amorphous InGaZnO4 (cooled at 3 K/ps), Ga atom (bonded to 4 O; to 5 O without the defect; 2.44 Å from the defect) at interstitial H (charge -1; as a hydroxyl; nearest metals Ga at 2.4 Å, Ga at 2.4 Å, Zn at 2.5 Å, In at 3.1 Å and In at 3.2 Å) by HSE06 on r2SCAN geometries (remark: such values missed their lab check; a learned potential made the glass; metals trap two of the electrons, and in HSE06 such forms are almost never as stable as charge +1; includes a lasting rearrangement of the glass) -> ⁷¹Ga C_Q 26.6 MHz